Simulation summary

## bixbyite In2O3, oxygen–silicon defect pair (O_i–Si_In), charge +2, spin 1/2, on the In site with 6 O at a mean 2.19 Å, about C1 symmetry, nucleus: In with 6 O at 2.11 to 2.21 Å, 4.47 Å from the atom with the most spin
PBEsol on HSE06 geometries results
remark: the isotropic part lacks core polarization
Fermi contact hyperfine parameter a of ¹¹⁵In: -22.1 MHz
¹¹⁵In dipolar hyperfine coupling T (A∥ = A_iso + 2T): 2.07 MHz

## monoclinic ZnGaInO4 (No. 10), vacant gallium site (Va_Ga), Ga and Zn ordered in rows, charge 0, spin 1/2, about C1 symmetry, nucleus: In with 6 O at 2.12 to 2.34 Å, 2.34 Å from the atom with the most spin
DD-PBE0 on HSE06 geometries results
remark: the state is in doubt; the isotropic part lacks core polarization
Fermi contact hyperfine parameter a of ¹¹⁵In: -38.3 MHz
¹¹⁵In dipolar hyperfine coupling T (A∥ = A_iso + 2T): 8.80 MHz